Computed values

Q: What does r2SCAN give for Sb_i in tetragonal dititanium nitride (space group P4_2/mnm)?
A: The atomic magnetic moment of antimony is 0 μB, the trace of the relaxation volume tensor is 21.7 Å³, the nearest Sb–Ti separation is 2.38 Å and the nearest Sb–N separation is 2.81 Å.